Simulation summary

Within HSE06 hybrid DFT, CdPo (F-43m) is found to have a calculated E$_{g}$ (direct) of 0.14 eV and a calculated SOC-corrected band gap of 0.00 eV.